Simulation summary

Task: estimate the ωB97M-V/SMD//B3LYP-D4 with no outer waters result for [MoO2(C2H4NO2)(OH)(H2O)]⁰(aq) (distorted octahedral, singlet, ligand bound by 1 O on N and 1 carbonyl O, protonated at amide N; ligand, in any protonation state: acetohydroxamate).
Answer: Wiberg bond order from Mo to the ligand's O on N 0.55, Wiberg bond order from Mo to the ligand's carbonyl O 0.30, lowest Mo–oxo Wiberg bond index 1.71, largest Wiberg bond order between Mo and an oxo ligand 1.72, bond order between molybdenum and coordinated OH⁻ from Wiberg analysis 0.78 and Wiberg bond index between molybdenum and the aqua ligand 0.14

Task: estimate the r2SCAN meta-GGA result for an O atom (bonded to 2 In and 1 Ga; 2.35 Å from the defect) at interstitial H (charge -1; as a hydroxyl; nearest metals In at 2.6 Å, In at 2.6 Å, Ga at 2.7 Å, Zn at 2.8 Å and In at 3.1 Å) in a-In–Ga–Zn–O with cation ratio In:Ga:Zn = 3:1:2 (remark: such values missed their lab check; a learned potential made the glass; it may ionize in a larger cell; metals trap two of the electrons, and in HSE06 such forms are almost never as stable as charge +1).
Answer: ¹⁷O quadrupolar coupling constant C_Q 4.82 MHz and electric field gradient asymmetry parameter 0.72

Task: estimate the PBEsol on r2SCAN geometries result for Ni on C's site in Mo2C (Pbcn) (rich limits set by the pure elements or spontaneous vacancies, ignoring other compounds) (remark: not checked against measurements).
Answer: dissolution energy of Ni from bulk Ni (Mo-rich) 3.33 eV and dissolution energy of Ni from bulk Ni (C-rich) 3.94 eV

Task: estimate the r2SCAN+rVV10 + harmonic transition-state theory on rescaled rev-vdW-DF2 geometries and vibrations result for outward migration of hydrogen at the Ir(211) stepped surface (the most weakly bound atom of an adsorbed layer of 9.6 H atoms/nm² (7 per cell), with the others left on the surface, from its most stable site up to 2.15 Å deep to that on the surface, no tunneling) (remark: not checked against measurements).
Answer: log10 k (k in s⁻¹) at 200 °C 12.4, log10 k (k in s⁻¹) at 300 °C 12.5 and log10 k (k in s⁻¹) at 400 °C 12.6

Q: What does r2SCAN meta-GGA give for a W_Y center in rhombohedral yttrium oxide fluoride (R-3m) (remark: the spin is unsure)?
A: The no. of unpaired electrons for defect charge +3 is 0.0, the no. of unpaired electrons for defect charge +2 is 1, the no. of unpaired electrons for defect charge +1 is 2, the no. of unpaired electrons for defect charge -1 is 2, the no. of unpaired electrons for defect charge -2 is 3 and the no. of unpaired electrons for defect charge -3 is 0.0.

Task: estimate the RPBE ΔSCF on r2SCAN+rVV10 geometries result for an O atom (bonded to N, and to Ti of the surface) of intact adsorbed NO on bare C54-TiSi2(001) (coverage 0.64 per nm²) (remark: not checked against measurements; the thin slab distorts; the surface is metastable, as it has a lower form; at best metastable, as a reacted form is lower).
Answer: ΔBE(O 1s) vs. O bonded to 2 H in gas-phase H2O, after adding the work function Φ of the adsorbate-free surface -5.36 eV

Q: What does r2SCAN-D4/SMD//B3LYP-D4 give for the Si(NH2)3-NHSiH3 + N(CH3)4⁺/OH⁻ reaction in water (Si–N cleavage, silicon nitride cluster model) (3 further explicit waters, etchant at 1 mol/L, its parts already together, associative path) (remark: this method missed its lab check; in ωB97M-V/SMD it lies below a neighboring minimum, so is no barrier from that side)?
A: The Gibbs energy ΔG of transition state 3 (hydrogen transfer step) with respect to infinitely separated reactants at 25 °C is 49.4 kJ/mol and the Gibbs free energy change at 25 °C from the separated reactants to transition state 4 (H-transfer step) is 49.3 kJ/mol.

Task: estimate the optB88-vdW//rev-vdW-DF2 result for CCHCHC* → CCHCC* + H* on W(110) (remark: not checked against measurements).
Answer: reaction energy for separately adsorbed reactants and products 0.05 eV

Q: What does r2SCAN-D4//ωB97X-D3(BJ) give for the gas-phase dissociative electron attachment e⁻ + In(hmds) → In + hmds⁻ (hmds: bis(trimethylsilyl)amido) (remark: not checked against measurements)?
A: The reaction threshold energy from thermochemistry at 0 K is 0.91 eV.

Q: What does B2GP-PLYP-D3(BJ)//ωB97X-D3(BJ) give for the gas-phase dissociative electron attachment e⁻ + HiPr-fmd → (CH3)2CHNCHNH + iPr⁻ (parent molecule: N,N'-diisopropylformamidine) (remark: not checked against measurements)?
A: The reaction threshold energy from thermochemistry at 0 K is 3.82 eV.

Task: estimate the ωB97M(2)//PBE0-D3(BJ) result for the gas-phase reaction TaF4(NHMe) → TaHF4 + HN=CH2 (remark: not checked against measurements).
Answer: ΔH(298 K) of reaction 234.8 kJ/mol

Task: estimate the r2SCAN meta-GGA result for an O atom (bonded to 4 In; to 3 In without the defect; 3.98 Å from the defect) at an O vacancy holding one H (charge -1; as H on metal; the missing O was bonded to 3 In and 1 Zn; nearest metals In at 1.7 Å, In at 2.0 Å, In at 2.3 Å, In at 3.5 Å and In at 3.9 Å) in a-In–Ga–Zn–O with cation ratio In:Ga:Zn = 10:1:1 (remark: such values missed their lab check; a learned potential made the glass; it may ionize in a larger cell; metals trap two of the electrons, and in HSE06 such forms are almost never as stable as charge +1).
Answer: ¹⁷O quadrupolar coupling constant C_Q 2.31 MHz and electric field gradient asymmetry parameter 0.63

Q: What does r2SCAN-D4//ωB97X-D3(BJ) give for the gas-phase dissociative ionization e⁻ + AlCl3(SMe2) → AlCl3 + Me2S⁺ + 2 e⁻ (remark: not checked against measurements)?
A: The reaction threshold energy from thermochemistry at 0 K is 9.68 eV.

Q: What does r2SCAN+rVV10//rev-vdW-DF2 give for SiO adsorbed on Co/Si-terminated CoSi(100) (remark: the same calculation in rev-vdW-DF2 missed its lab check on binding energies; the slab's lower magnetic state isn't used)?
A: The Gibbs free energy change on adsorption (harmonic) at 200 °C and 10 Pa is -1.80 eV, the Gibbs free energy change on adsorption (harmonic) at 300 °C and 10 Pa is -1.55 eV and the Gibbs free energy change on adsorption (harmonic) at 400 °C and 10 Pa is -1.31 eV.

Q: What does r2SCAN ΔSCF on r2SCAN+rVV10 geometries give for a C atom (in C8H13HfO; bonded to 3 H and C) of the adsorbed product of the step O-H* + Hf(MeCp)2Me(OMe) → O-Hf(MeCp)Me(OMe)* + MeCpH on hydroxylated (-111) face of monoclinic-phase HfO2 bearing 2.3 terminal and 2.3 bridging OH groups per square nanometer (coverage 0.76 per nm²) (remark: its lab check passed, but had no case like this; the product may have lower forms)?
A: The C 1s core-level binding energy (CLBE, from the surface's pre-adsorption vacuum level, aligned to one measured peak) is 290.16 eV.

Task: estimate the harmonic transition-state theory on r2SCAN+rVV10//rev-vdW-DF2 result for dissociation of adsorbed Al(CH3)ClI into Al(CH3)I* and Cl* on Al-terminated Al3Ti(110) (remark: the same calculation in rev-vdW-DF2 missed its lab check on barriers).
Answer: log10 of the forward rate constant in s⁻¹ at 200 °C 10.3, log10 of the forward rate constant in s⁻¹ at 300 °C 10.7, log10 of the forward rate constant in s⁻¹ at 400 °C 11.1, log10 of the reverse rate constant in s⁻¹ at 300 °C, per site at unit coverages 12.2 and log10 γ at 300 °C, γ = reaction probability per gas-surface collision 0.0